DFT results

Calculations on silicon (Si) in C2/m (+3.6% [100] uniaxial strain) with GW (G0W0@PBE) yield a theoretical direct gap E_g,dir of 1.070 eV. In the lab, unstrained Si (phase not stated) shows a smallest direct gap of 3.4 eV (4 K).

With GW (G0W0@PBE), we obtain for Ga3ScAl2N6 in P31m (biaxial ε_∥ = +1%, (0001) plane) a theoretical direct gap E_g,dir of 3.701 eV.

With HSE06@PBE, we obtain for zirconia (ZrO2) in P4_2/nmc a theoretical direct gap E_g,dir of 6.237 eV. Measurements on ZrO2 (tetragonal, P42/nmc) find a smallest direct gap of 5.87 eV (film, nanostructure, 5 nm layers in Al2O3 nanolaminate, Al2O3 absorption subtracted, optical transmission and reflection).

With r2SCAN+rVV10, we obtain for Mg3H4O5 in P-3m1 (+2% strain along the [1-100] axis, no transverse cell relaxation) a theoretical direct gap E_g,dir of 4.680 eV.

Calculations on cristobalite-type boron phosphate in I-4 with PBE+D3(BJ) yield a theoretical direct gap E_g,dir of 7.584 eV.

Calculations on ordered InTe0.25Se0.25S0.5 in P3m1 with PBE+D3(BJ) yield a theoretical direct gap E_g,dir of 0.238 eV.

Calculations on NiAs-type beryllium selenide with DFT-HSE06 yield a theoretical direct gap E_g,dir of 3.336 eV. Measurements on BeSe (zincblende, F-43m) find a smallest direct gap of 5.5 eV (direct gap at zone centre).

Calculations on NaCl-type cesium bromide with GW (G0W0@LDA) yield a theoretical direct gap E_g,dir of 6.756 eV. In experiments on CsBr (Pm-3m), the band gap is 7.3 eV.